Relaxed structures from a DFT study of Se on Te's site in Mg3CdTe4 (P-43m)

They can include metastable forms and reference structures, such as a clean host or a free molecule. Learned potentials proposed many of the starting structures, and made any amorphous part.

A periodic cell (6 Cd, 18 Mg, 1 Se and 23 Te atoms), relaxed in r2SCAN+rVV10:
48
Lattice="6.4584 -6.4584 6.4584 6.4584 -6.4584 -6.4584 6.4584 12.9167 0" pbc="T T T"
Cd 6.535 -6.39 -6.39
Se 8.098 -4.824 -4.822
Te 11.25 -1.673 -4.832
Te 8.074 1.642 -4.832
Te 11.311 4.855 -4.825
Mg 9.59 -6.355 -3.334
Mg 6.566 -3.325 -3.338
Mg 9.681 -0.004 -3.242
Mg 6.44 3.224 -3.212
Mg 12.925 3.229 -3.234
Mg 9.692 6.471 -3.228
Te 8.108 -8.06 -1.678
Te 4.866 -4.805 -1.674
Te 11.249 -4.832 -1.666
Te 8.088 -1.667 -1.671
Te 11.317 -11.276 -1.605
Te 1.642 -1.608 -1.606
Te 14.554 -1.635 -1.638
Te 4.79 1.642 -1.6
Te 11.28 1.632 -1.643
Te 8.098 4.82 -1.636
Mg 9.693 -9.66 -0.019
Cd 6.463 -6.458 -0.015
Cd 12.9 -6.462 -0.028
Mg 3.253 -3.235 -0.016
Mg 9.687 -3.229 -0.007
Mg 16.156 -3.214 0.009
Cd 6.45 -0.03 -0.025
Cd 12.921 0.005 0.003
Mg 9.686 3.219 0.007
Cd 6.446 6.435 0.007
Mg 3.128 3.122 0.101
Te 11.317 -8.12 1.642
Te 8.095 -4.825 1.638
Te 4.789 -1.609 1.647
Te 11.282 -1.637 1.635
Te 8.085 1.606 1.631
Te 14.556 1.66 1.632
Te 11.286 4.829 1.63
Te 8.106 8.082 1.628
Mg 9.71 -6.47 3.225
Mg 6.451 -3.21 3.226
Mg 9.684 -0.018 3.247
Mg 6.455 3.223 3.225
Mg 12.92 3.248 3.247
Mg 9.708 6.466 3.245
Te 11.282 1.634 4.831
Te 8.107 -1.673 4.857

A periodic cell (6 Cd, 18 Mg, 1 Se and 23 Te atoms, charge +2), relaxed in r2SCAN+rVV10 with forces of up to 0.11 eV/Å left:
48
Lattice="6.4584 -6.4584 6.4584 6.4584 -6.4584 -6.4584 6.4584 12.9167 0" pbc="T T T"
Te 11.234 4.801 -4.769
Te 8.086 1.577 -4.71
Se 8.408 -4.134 -4.135
Mg 9.9 -0.029 -3.4
Mg 6.008 -3.311 -3.326
Mg 9.602 6.478 -3.261
Mg 12.897 3.192 -3.219
Mg 9.679 -6.304 -3.057
Te 8.408 -2.258 -2.257
Te 11.235 -11.181 -1.665
Te 8.017 -8.017 -1.686
Te 8.095 4.789 -1.69
Te 11.537 -4.891 -1.622
Te 14.649 -1.614 -1.582
Te 11.274 1.579 -1.629
Te 4.682 1.673 -1.596
Te 11.16 8.04 -1.565
Mg 9.705 3.244 -0.057
Cd 6.572 6.538 -0.126
Mg 9.856 -3.436 -0.02
Cd 12.923 -0.044 -0.014
Mg 16.023 3.282 -0.044
Cd 12.868 6.43 0.031
Mg 9.627 9.729 0.022
Cd 13.033 -6.538 0.082
Mg 16.104 -3.305 0.068
Mg 3.278 3.358 0.168
Cd 6.081 0.407 0.401
Te 11.138 -8.008 1.574
Te 8.021 -4.754 1.574
Te 11.257 -1.682 1.587
Te 8.219 1.587 1.634
Te 14.514 1.643 1.59
Te 5.102 4.835 1.575
Te 11.239 4.82 1.643
Te 8.081 8.128 1.63
Te 4.686 -1.565 1.715
Mg 9.56 -6.385 3.201
Mg 6.459 -3.158 3.219
Mg 12.868 3.187 3.183
Mg 9.664 6.494 3.198
Mg 12.864 -3.238 3.252
Mg 9.73 -0.096 3.282
Mg 6.645 3.248 3.256
Te 11.253 1.637 4.826
Te 14.525 4.813 4.774
Te 8.124 -1.709 4.886
Cd 12.453 6.082 6.058

A periodic cell (6 Cd, 18 Mg, 1 Se and 23 Te atoms, charge -2, atomic moments summing to 0.9 μB), relaxed in r2SCAN+rVV10 with forces of up to 0.12 eV/Å left:
48
Lattice="6.4584 -6.4584 6.4584 6.4584 -6.4584 -6.4584 6.4584 12.9167 0" pbc="T T T"
Cd 6.681 -6.293 -6.286
Te 11.298 -1.611 -4.829
Te 8.076 1.641 -4.774
Te 11.282 4.835 -4.818
Se 8.24 -4.637 -4.647
Mg 9.624 -6.321 -3.295
Mg 6.565 -3.266 -3.28
Mg 12.921 3.247 -3.252
Mg 12.901 -3.215 -3.219
Mg 9.698 0.001 -3.218
Mg 6.42 3.214 -3.192
Mg 9.69 6.463 -3.248
Te 8.124 -8.074 -1.714
Te 4.849 -4.801 -1.7
Te 8.105 4.798 -1.654
Te 11.3 -11.291 -1.614
Te 11.282 -4.811 -1.63
Te 14.577 -1.65 -1.644
Te 8.099 -1.622 -1.621
Te 4.775 1.637 -1.584
Te 11.293 1.647 -1.632
Mg 9.688 -9.672 -0.061
Mg 3.248 -3.224 -0.063
Cd 12.92 -6.497 0.014
Cd 6.49 -6.448 0.003
Mg 9.692 -3.226 0.014
Cd 6.44 -0.006 0.022
Cd 12.945 -0.007 -0.024
Mg 9.687 3.226 0.022
Cd 6.494 6.498 -0.034
Mg 16.146 -3.221 0.054
Mg 3.169 3.178 0.137
Te 11.296 -1.626 1.637
Te 14.555 1.649 1.601
Te 8.125 8.123 1.626
Te 11.277 -8.144 1.663
Te 8.121 -4.772 1.694
Te 4.771 -1.611 1.651
Te 8.089 1.632 1.665
Te 11.259 4.811 1.66
Mg 9.68 -6.491 3.244
Mg 6.417 -3.217 3.243
Mg 12.918 3.221 3.222
Mg 9.706 6.496 3.246
Mg 9.679 -0.03 3.253
Te 8.118 -1.693 4.841
Te 11.245 1.654 4.815
Te 14.537 4.793 4.801

A periodic cell (12 Cd, 36 Mg, 1 Se and 47 Te atoms), relaxed in r2SCAN+rVV10:
96
Lattice="6.4584 12.9167 6.4584 6.4584 6.4584 -12.9167 -6.4584 12.9167 -6.4584" pbc="T T T"
Mg 0.004 16.149 -16.148
Te 1.64 17.777 -14.591
Mg 3.236 9.687 -12.915
Cd 0 12.917 -12.918
Mg -3.226 16.146 -12.919
Mg 3.216 16.163 -12.937
Cd -0.003 19.372 -12.924
Mg 3.224 22.599 -12.926
Te 4.863 11.246 -11.28
Te 1.637 14.554 -11.278
Te -1.636 17.741 -11.281
Te 4.816 17.741 -11.286
Te 1.632 21.006 -11.282
Te 4.822 24.191 -11.29
Mg 6.565 9.587 -9.793
Mg 3.238 6.46 -9.688
Mg -0.002 9.687 -9.687
Mg -3.23 12.916 -9.683
Mg 3.248 12.896 -9.702
Mg -0.021 16.134 -9.67
Mg 6.458 16.149 -9.693
Mg 3.22 19.368 -9.685
Mg 6.455 22.599 -9.689
Mg 3.23 25.828 -9.693
Te 4.863 8.101 -8.134
Te 8.086 11.247 -8.129
Te 1.638 11.279 -8.096
Te 4.824 14.548 -8.104
Te -1.674 14.556 -8.057
Te 1.625 17.735 -8.088
Te 8.093 17.742 -8.091
Te 4.817 21.006 -8.094
Te 1.632 24.196 -8.097
Te 8.093 24.192 -8.093
Te 4.823 27.47 -8.1
Cd 0.001 6.459 -6.46
Mg -3.23 9.691 -6.454
Mg 3.249 9.674 -6.479
Cd -0.003 12.913 -6.465
Cd 6.467 12.9 -6.483
Mg 3.23 16.139 -6.463
Mg 9.704 16.16 -6.458
Cd 6.457 19.376 -6.457
Mg 3.221 22.598 -6.455
Cd -6.386 12.989 -6.387
Mg -3.332 16.04 -6.353
Cd -0.025 19.356 -6.449
Te 1.641 8.094 -4.82
Te -1.67 11.319 -4.821
Te 4.83 11.277 -4.832
Te 1.635 14.548 -4.826
Te 8.101 14.547 -4.839
Se -4.82 14.551 -4.821
Te -1.671 17.704 -4.831
Te 4.821 17.738 -4.826
Te 11.313 17.768 -4.83
Te 1.619 21.005 -4.817
Te 8.094 21.011 -4.821
Te 4.82 24.197 -4.824
Mg -3.329 13.02 -3.332
Mg 0.003 3.227 -3.223
Mg 3.217 6.435 -3.21
Mg -0.018 9.705 -3.243
Mg 6.453 9.679 -3.228
Mg 3.232 12.91 -3.237
Mg -0.009 16.141 -3.235
Mg 6.462 16.141 -3.237
Mg -3.23 19.365 -3.231
Mg 3.224 19.369 -3.228
Mg 0 22.618 -3.214
Te -1.669 14.546 -1.67
Te 1.64 4.783 -1.596
Te -1.639 8.096 -1.641
Te 4.813 8.088 -1.633
Te 1.632 11.283 -1.642
Te 4.824 14.549 -1.641
Te 1.629 17.731 -1.637
Te 8.096 17.74 -1.64
Te -1.639 21.009 -1.64
Te 4.817 21.011 -1.636
Te 1.629 24.226 -1.605
Cd -0.002 6.457 -0.006
Mg 3.225 9.69 0
Cd -0.019 12.922 -0.02
Cd 6.46 12.918 -0.003
Mg 3.229 16.141 -0.002
Cd -0.002 19.373 -0.004
Te 1.636 8.091 1.636
Te 4.827 11.284 1.633
Te 1.634 14.543 1.634
Te 8.096 14.553 1.634
Te 4.826 17.734 1.634
Te 1.636 21.004 1.636
Mg 3.241 12.917 3.24
Mg 3.23 19.369 3.229
Te 4.849 14.544 4.849

A periodic cell (6 Cd, 18 Mg, 1 Se and 23 Te atoms), relaxed in HSE06:
48
Lattice="6.4584 -6.4584 6.4584 6.4584 -6.4584 -6.4584 6.4584 12.9167 0" pbc="T T T"
Cd 6.535 -6.39 -6.39
Se 8.098 -4.824 -4.822
Te 11.25 -1.673 -4.832
Te 8.074 1.642 -4.832
Te 11.311 4.855 -4.825
Mg 9.59 -6.355 -3.334
Mg 6.566 -3.325 -3.338
Mg 9.681 -0.004 -3.242
Mg 6.44 3.224 -3.212
Mg 12.925 3.229 -3.234
Mg 9.692 6.471 -3.228
Te 8.108 -8.06 -1.678
Te 4.866 -4.805 -1.674
Te 11.249 -4.832 -1.666
Te 8.088 -1.667 -1.671
Te 11.317 -11.276 -1.605
Te 1.642 -1.608 -1.606
Te 14.554 -1.635 -1.638
Te 4.79 1.642 -1.6
Te 11.28 1.632 -1.643
Te 8.098 4.82 -1.636
Mg 9.693 -9.66 -0.019
Cd 6.463 -6.458 -0.015
Cd 12.9 -6.462 -0.028
Mg 3.253 -3.235 -0.016
Mg 9.687 -3.229 -0.007
Mg 16.156 -3.214 0.009
Cd 6.45 -0.03 -0.025
Cd 12.921 0.005 0.003
Mg 9.686 3.219 0.007
Cd 6.446 6.435 0.007
Mg 3.128 3.122 0.101
Te 11.317 -8.12 1.642
Te 8.095 -4.825 1.638
Te 4.789 -1.609 1.647
Te 11.282 -1.637 1.635
Te 8.085 1.606 1.631
Te 14.556 1.66 1.632
Te 11.286 4.829 1.63
Te 8.106 8.082 1.628
Mg 9.71 -6.47 3.225
Mg 6.451 -3.21 3.226
Mg 9.684 -0.018 3.247
Mg 6.455 3.223 3.225
Mg 12.92 3.248 3.247
Mg 9.708 6.466 3.245
Te 11.282 1.634 4.831
Te 8.107 -1.673 4.857

A periodic cell (6 Cd, 18 Mg, 1 Se and 23 Te atoms, charge +2), relaxed in HSE06 with forces of up to 0.18 eV/Å left:
48
Lattice="6.4584 -6.4584 6.4584 6.4584 -6.4584 -6.4584 6.4584 12.9167 0" pbc="T T T"
Te 11.234 4.801 -4.769
Te 8.09 1.577 -4.72
Se 8.413 -4.123 -4.124
Mg 9.904 -0.021 -3.403
Mg 6.006 -3.311 -3.326
Mg 9.597 6.474 -3.262
Mg 12.899 3.193 -3.218
Mg 9.682 -6.301 -3.053
Te 8.452 -2.296 -2.294
Te 11.231 -11.181 -1.668
Te 8.019 -8.015 -1.687
Te 8.09 4.788 -1.686
Te 11.526 -4.876 -1.625
Te 14.643 -1.618 -1.582
Te 11.28 1.578 -1.629
Te 4.684 1.68 -1.594
Te 11.152 8.04 -1.567
Mg 9.708 3.242 -0.058
Cd 6.564 6.531 -0.117
Mg 9.858 -3.436 -0.011
Cd 12.922 -0.047 -0.011
Mg 16.02 3.282 -0.044
Cd 12.867 6.434 0.029
Mg 9.623 9.731 0.024
Cd 13.027 -6.531 0.075
Mg 16.108 -3.301 0.064
Mg 3.279 3.361 0.169
Cd 6.077 0.409 0.403
Te 11.137 -8.006 1.573
Te 8.022 -4.755 1.576
Te 11.26 -1.684 1.591
Te 8.218 1.585 1.632
Te 14.51 1.644 1.593
Te 5.09 4.828 1.585
Te 11.24 4.822 1.64
Te 8.08 8.125 1.631
Te 4.685 -1.564 1.719
Mg 9.562 -6.382 3.204
Mg 6.459 -3.158 3.221
Mg 12.868 -3.241 3.248
Mg 12.864 3.188 3.185
Mg 9.662 6.491 3.199
Mg 9.732 -0.096 3.281
Mg 6.644 3.245 3.253
Te 11.253 1.633 4.828
Te 14.523 4.814 4.775
Te 8.127 -1.708 4.889
Cd 12.453 6.085 6.059

A periodic cell (6 Cd, 18 Mg, 1 Se and 23 Te atoms, charge -2), relaxed in HSE06:
48
Lattice="6.4584 -6.4584 6.4584 6.4584 -6.4584 -6.4584 6.4584 12.9167 0" pbc="T T T"
Cd 7.475 -7.4 -5.429
Te 11.258 -1.556 -4.824
Te 11.056 4.797 -4.822
Se 8.165 -4.556 -4.746
Mg 9.384 -6.537 -3.508
Mg 13.047 3.483 -3.357
Mg 6.59 -3.242 -3.299
Mg 12.836 -3.222 -3.242
Mg 9.694 0.118 -3.242
Mg 9.676 6.485 -3.195
Te 11.155 -4.889 -1.772
Te 8.131 -1.557 -1.657
Te 14.494 -1.615 -1.696
Te 11.346 1.764 -1.707
Te 4.867 -4.77 -1.643
Te 4.767 1.678 -1.582
Te 8.035 4.854 -1.613
Te 11.434 -11.413 -1.479
Te 8.145 -8.076 -1.462
Cd 12.816 -6.445 -0.103
Mg 9.687 -3.236 -0.067
Cd 12.884 0.05 -0.061
Mg 9.796 -9.778 -0.009
Cd 6.459 -6.413 0.046
Mg 16.04 -3.221 -0.02
Mg 3.199 -3.103 -0.019
Cd 6.473 0.023 -0.011
Mg 9.696 3.27 -0.029
Cd 6.454 6.528 0.032
Mg 3.118 3.231 0.136
Te 11.336 -8.1 1.635
Te 8.112 -4.752 1.649
Te 14.431 -4.83 1.605
Te 4.919 -1.627 1.64
Te 11.255 -1.609 1.595
Te 14.531 1.609 1.615
Te 8.097 1.684 1.629
Te 11.222 4.877 1.638
Te 8.148 8.094 1.632
Mg 9.713 -6.455 3.181
Mg 12.859 -3.198 3.242
Mg 9.667 0.014 3.228
Mg 12.907 3.253 3.152
Mg 6.391 -3.285 3.33
Mg 9.754 6.571 3.332
Te 8.096 -8.095 4.65
Te 8.098 -1.623 4.829
Te 11.259 1.669 4.812

A periodic cell (6 Cd, 18 Mg, 1 Se and 23 Te atoms, charge +2), relaxed in DD-RSH-CAM with forces of up to 0.21 eV/Å left:
48
Lattice="6.4584 -6.4584 6.4584 6.4584 -6.4584 -6.4584 6.4584 12.9167 0" pbc="T T T"
Te 11.231 4.797 -4.766
Te 8.093 1.581 -4.718
Se 8.415 -4.119 -4.12
Mg 9.903 -0.02 -3.402
Mg 6.008 -3.311 -3.325
Mg 9.596 6.471 -3.262
Mg 12.899 3.195 -3.218
Mg 9.681 -6.3 -3.054
Te 8.457 -2.303 -2.3
Te 11.226 -11.177 -1.673
Te 8.024 -8.017 -1.69
Te 8.093 4.782 -1.688
Te 11.521 -4.87 -1.629
Te 14.647 -1.621 -1.585
Te 11.277 1.582 -1.634
Te 4.681 1.685 -1.596
Te 11.146 8.045 -1.573
Mg 9.707 3.241 -0.057
Cd 6.563 6.529 -0.116
Mg 9.858 -3.436 -0.01
Cd 12.921 -0.047 -0.01
Mg 16.021 3.282 -0.045
Cd 12.866 6.436 0.029
Mg 9.623 9.732 0.025
Cd 13.026 -6.53 0.074
Mg 16.108 -3.301 0.064
Mg 3.276 3.361 0.169
Cd 6.083 0.405 0.398
Te 11.133 -8.011 1.578
Te 8.027 -4.752 1.581
Te 11.257 -1.689 1.595
Te 8.22 1.59 1.636
Te 14.515 1.648 1.597
Te 5.084 4.823 1.589
Te 11.236 4.818 1.644
Te 8.083 8.13 1.635
Te 4.682 -1.566 1.723
Mg 9.564 -6.382 3.206
Mg 6.458 -3.157 3.222
Mg 12.868 -3.242 3.248
Mg 12.864 3.188 3.185
Mg 9.66 6.491 3.198
Mg 9.731 -0.095 3.279
Mg 6.646 3.246 3.253
Te 11.249 1.636 4.824
Te 14.527 4.81 4.771
Te 8.131 -1.71 4.884
Cd 12.454 6.086 6.06

A periodic cell (6 Cd, 18 Mg, 1 Se and 23 Te atoms), relaxed in DD-RSH-CAM:
48
Lattice="6.4584 -6.4584 6.4584 6.4584 -6.4584 -6.4584 6.4584 12.9167 0" pbc="T T T"
Cd 6.535 -6.39 -6.389
Se 8.101 -4.819 -4.816
Te 11.243 -1.676 -4.827
Te 8.08 1.646 -4.827
Te 11.307 4.851 -4.819
Mg 9.59 -6.356 -3.336
Mg 6.564 -3.326 -3.338
Mg 9.681 -0.003 -3.24
Mg 6.44 3.224 -3.212
Mg 12.927 3.23 -3.234
Mg 9.692 6.473 -3.23
Te 8.113 -8.062 -1.681
Te 4.861 -4.803 -1.677
Te 11.244 -4.829 -1.672
Te 8.091 -1.673 -1.676
Te 11.312 -11.274 -1.609
Te 1.647 -1.61 -1.61
Te 14.559 -1.638 -1.644
Te 4.785 1.645 -1.606
Te 11.277 1.638 -1.648
Te 8.103 4.817 -1.642
Mg 9.693 -9.66 -0.018
Cd 6.463 -6.458 -0.014
Cd 12.901 -6.462 -0.029
Mg 3.253 -3.235 -0.016
Mg 9.686 -3.23 -0.006
Mg 16.156 -3.213 0.01
Cd 6.45 -0.03 -0.027
Cd 12.921 0.004 0.002
Mg 9.686 3.22 0.007
Cd 6.446 6.434 0.005
Mg 3.128 3.121 0.102
Te 11.314 -8.125 1.645
Te 8.098 -4.82 1.644
Te 4.787 -1.614 1.65
Te 11.275 -1.64 1.639
Te 8.092 1.609 1.636
Te 14.559 1.665 1.635
Te 11.283 4.824 1.637
Te 8.109 8.086 1.631
Mg 9.71 -6.471 3.224
Mg 6.449 -3.212 3.227
Mg 9.685 -0.017 3.25
Mg 6.454 3.222 3.224
Mg 12.922 3.249 3.247
Mg 9.708 6.467 3.244
Te 11.279 1.64 4.827
Te 8.109 -1.68 4.853

A periodic cell (6 Cd, 18 Mg, 1 Se and 23 Te atoms, charge -2), relaxed in DD-RSH-CAM:
48
Lattice="6.4584 -6.4584 6.4584 6.4584 -6.4584 -6.4584 6.4584 12.9167 0" pbc="T T T"
Cd 7.432 -7.353 -5.463
Te 11.264 -1.547 -4.821
Te 11.043 4.769 -4.811
Se 8.19 -4.513 -4.734
Mg 9.352 -6.542 -3.534
Mg 13.048 3.48 -3.35
Mg 6.592 -3.228 -3.303
Mg 12.828 -3.225 -3.243
Mg 9.692 0.115 -3.234
Mg 9.68 6.481 -3.198
Te 11.138 -4.889 -1.786
Te 4.875 -4.772 -1.658
Te 14.502 -1.629 -1.701
Te 11.345 1.759 -1.703
Te 8.128 -1.556 -1.65
Te 4.76 1.685 -1.582
Te 8.044 4.851 -1.615
Te 11.438 -11.417 -1.474
Te 8.157 -8.086 -1.469
Cd 12.8 -6.442 -0.11
Mg 9.688 -3.238 -0.07
Cd 12.891 0.035 -0.058
Mg 9.797 -9.784 -0.003
Cd 6.468 -6.416 0.038
Mg 16.031 -3.24 -0.019
Mg 3.218 -3.11 -0.026
Cd 6.463 0.027 -0.001
Mg 9.701 3.268 -0.028
Cd 6.468 6.54 0.034
Mg 3.123 3.252 0.133
Te 11.324 -8.101 1.64
Te 14.428 -4.837 1.613
Te 11.252 -1.62 1.602
Te 14.536 1.607 1.62
Te 8.101 1.691 1.634
Te 11.225 4.874 1.64
Te 8.166 8.109 1.641
Te 8.113 -4.748 1.653
Te 4.908 -1.634 1.651
Mg 9.708 -6.449 3.185
Mg 12.863 -3.201 3.247
Mg 9.668 0.015 3.223
Mg 12.908 3.25 3.151
Mg 6.393 -3.288 3.334
Mg 9.76 6.564 3.334
Te 8.108 -8.109 4.648
Te 8.097 -1.619 4.822
Te 11.258 1.671 4.807

A periodic cell (6 Cd, 18 Mg and 24 Te atoms), relaxed in HSE06:
48
Lattice="6.4584 -6.4584 6.4584 6.4584 -6.4584 -6.4584 6.4584 12.9167 0" pbc="T T T"
Te 8.1 -4.845 -4.821
Te 11.262 -1.603 -4.826
Te 11.264 4.819 -4.828
Mg 9.704 -6.471 -3.223
Mg 6.477 -3.233 -3.232
Mg 9.676 0.05 -3.239
Mg 12.941 3.268 -3.235
Mg 9.679 6.453 -3.215
Te 14.529 -1.626 -1.656
Te 11.28 1.677 -1.656
Te 8.117 -8.09 -1.606
Te 4.841 -4.832 -1.641
Te 11.279 -4.816 -1.645
Te 8.097 -1.617 -1.647
Te 4.816 1.632 -1.619
Te 17.743 1.626 -1.627
Te 8.065 4.837 -1.625
Cd 6.467 -6.455 0.016
Cd 12.899 -6.465 -0.019
Mg 3.255 -3.229 -0.017
Mg 9.678 -3.215 -0.012
Mg 16.108 -3.225 -0.008
Cd 6.469 0.001 0.004
Cd 12.889 0.013 -0.031
Mg 3.223 3.23 0.011
Mg 9.679 3.247 -0.007
Mg 16.146 3.202 0.026
Cd 6.448 6.494 0.012
Cd 6.469 12.892 0.002
Te 11.285 -8.104 1.636
Te 8.109 -4.82 1.638
Te 14.51 -4.803 1.629
Te 4.844 -1.64 1.634
Te 11.262 -1.618 1.627
Te 8.092 1.644 1.634
Te 14.532 1.617 1.64
Te 11.272 4.835 1.639
Te 8.101 8.113 1.631
Mg 9.699 -6.462 3.231
Mg 6.462 -3.24 3.233
Mg 12.882 -3.212 3.237
Mg 9.679 0.006 3.233
Mg 6.439 3.245 3.201
Mg 12.899 3.224 3.223
Mg 9.674 6.468 3.232
Te 8.088 -1.641 4.823
Te 11.262 1.648 4.828
Te 14.556 4.81 4.814

A periodic cell (6 Cd, 18 Mg and 24 Te atoms), relaxed in DD-RSH-CAM:
48
Lattice="6.4584 -6.4584 6.4584 6.4584 -6.4584 -6.4584 6.4584 12.9167 0" pbc="T T T"
Te 8.102 -4.839 -4.82
Te 11.256 -1.603 -4.825
Te 11.259 4.808 -4.824
Mg 9.701 -6.47 -3.226
Mg 6.474 -3.231 -3.235
Mg 9.671 0.049 -3.239
Mg 12.94 3.263 -3.233
Mg 9.679 6.45 -3.219
Te 11.269 -4.81 -1.653
Te 8.095 -1.619 -1.651
Te 14.533 -1.632 -1.663
Te 11.275 1.678 -1.661
Te 8.121 -8.095 -1.613
Te 4.837 -4.83 -1.649
Te 4.807 1.639 -1.622
Te 17.739 1.628 -1.63
Te 8.071 4.832 -1.63
Te 8.104 11.262 -1.649
Cd 6.469 -6.456 0.011
Cd 12.891 -6.463 -0.021
Mg 3.259 -3.232 -0.018
Mg 9.674 -3.213 -0.013
Mg 16.106 -3.23 -0.01
Cd 6.464 0.004 0.005
Cd 12.888 0.009 -0.032
Mg 3.22 3.235 0.01
Mg 9.679 3.246 -0.008
Mg 16.145 3.2 0.025
Cd 6.45 6.497 0.01
Cd 6.467 12.889 0.001
Te 11.276 -8.107 1.639
Te 8.11 -4.815 1.64
Te 14.51 -4.799 1.633
Te 4.839 -1.643 1.637
Te 11.255 -1.623 1.631
Te 14.534 1.619 1.643
Te 8.094 1.651 1.637
Te 11.27 4.83 1.64
Te 8.107 8.115 1.635
Mg 9.695 -6.459 3.23
Mg 6.459 -3.24 3.233
Mg 12.88 -3.212 3.239
Mg 9.676 0.007 3.232
Mg 6.435 3.248 3.198
Mg 12.899 3.223 3.223
Mg 9.676 6.466 3.232
Te 8.088 -1.642 4.818
Te 11.257 1.651 4.822
